Computed values

With ωB97X-D3(BJ), we obtain for gaseous AuCl3⁻ (doublet, anion of: gold trichloride) a length of the shortest bond between central Au and ligand Cl of 2.307 Å, a longest Au(center)–Cl(ligand) distance of 2.397 Å, a smallest Cl–Au–Cl bond angle of 99 degrees and a maximum Cl-Au-Cl angle of 162 degrees.
Calculations on gaseous AuCl3⁺ (doublet, rearranged, cation of: gold trichloride) with ωB97X-D3(BJ) yield a shortest gold–chlorine distance of 2.204 Å.